Within DFT (LDA), Sc2MnIr2Sn (P-3m1) is found to have a magnetic moment of 0.57 Bohr magnetons per atom.
Within MS0, FeF₄ (Cmmm) (uniaxial [100] strain of +0.75%) (remark: not the ground state) is found to have a magnetic moment of 0.00 Bohr magnetons per atom.
MnAl2S2Se2 (P1) was studied in DFT (LDA), where its magnetic moment equals 0.71 Bohr magnetons per atom.
AlTiO₃ (R3̄) was studied in hybrid DFT (HSE06), where its magnetic moment equals 0.20 Bohr magnetons per atom.
TiNi3 (Pm-3m) (on the lattice of TiIr3) was studied in DFT (LDA), where its magnetic moment equals 0.00 Bohr magnetons per atom.
Within hybrid DFT (HSE06), V₄NiZn₅O₁₆ (C2/m) is found to have a magnetic moment of 0.08 Bohr magnetons per atom.
Heusler SnNi₂V (Fm3̄m) was studied in LDA (VWN), where its magnetic moment equals 0.13 Bohr magnetons per atom.
Au₂V (Immm) was studied in DFT-PBEsol (remark: not the ground state), where its magnetic moment equals 0.54 Bohr magnetons per atom.
Within LDA+U, NiSn₂F₆ (P3̄) is found to have a magnetic moment of 0.22 Bohr magnetons per atom.
Zn₄Co₂Mn (R3̄m) was studied in hybrid DFT (HSE06), where its magnetic moment equals 1.10 Bohr magnetons per atom.
Al₃Cu₂Ti₃ (P3m1) was studied in DFT (LDA), where its magnetic moment equals 0.00 Bohr magnetons per atom.
Ga₂MoNaF₆ (Fm3̄m) was studied in hybrid DFT (HSE06), where its magnetic moment equals 0.30 Bohr magnetons per atom.